DFT-r2SCAN run on TlCuMn3S4 (Cmme) finished: maximum local magnetic moment = 3.92 μ_B, magnetisation μ0M = 0.00 T, min(E_non-FM) − EFM = -415 meV per magnetic atom
r2SCAN+rVV10 run on Sr8Fe2P2S7 (C2/m) finished: maximum local magnetic moment = 2.97 μ_B, magnetisation μ0M = 0.00 T, abs(P(EF)) = 0.0 %, min(E_non-FM) − EFM = -223 meV per magnetic atom
DFT-r2SCAN run on tetragonal Re₂MnB₂ (P4/mbm, #127) finished: maximum local magnetic moment = 3.04 μ_B, magnetisation μ0M = 0.00 T, abs(P(EF)) = 0.0 %, min(E_non-FM) − EFM = -243 meV per magnetic atom
r2SCAN+U run on Tl2CdCoF6 (P4/mmm) finished: maximum local magnetic moment = 2.63 μ_B, magnetisation μ0M = 0.00 T, min(E_non-FM) − EFM = -13 meV per magnetic atom
DFT-r2SCAN run on rhombohedral CdReF₆ (R3̄, #148) finished: maximum local magnetic moment = 1.49 μ_B, magnetisation μ0M = 0.00 T, min(E_non-FM) − EFM = -0.7 meV per magnetic atom
DFT-r2SCAN run on orthorhombic LiFeSiO₄ (Imma, #74) finished: maximum local magnetic moment = 3.91 μ_B, magnetisation μ0M = 0.00 T, min(E_non-FM) − EFM = -25 meV per magnetic atom
DFT-r2SCAN run on cubic Ra₂NiIrO₆ (Fm3̄m, #225) finished: maximum local magnetic moment = 1.70 μ_B, magnetisation μ0M = 0.00 T, min(E_non-FM) − EFM = -4 meV per magnetic atom
DFT-r2SCAN run on tetragonal FeCu₃Sb₂ (I4̄2d, #122) finished: maximum local magnetic moment = 3.03 μ_B, magnetisation μ0M = 0.00 T, abs(P(EF)) = 0.0 %, min(E_non-FM) − EFM = -201 meV per magnetic atom